{"compound": "BN", "space_group": "F-43m", "system": "Ti on B's site, charge 0, spin 1/2, about D2d symmetry, nucleus: B with 4 N at 1.55 to 1.57 Å, 4.44 Å from the atom with the most spin, mean of 8 alike", "method": "r2SCAN on HSE06 geometries", "remark": "in a test radical the isotropic part was over 25% off the all-electron value", "isotropic ¹¹B hyperfine coupling a [MHz]": 0.42, "axial ¹¹B hyperfine coupling b (A∥ = a + 2b) [MHz]": 0.27}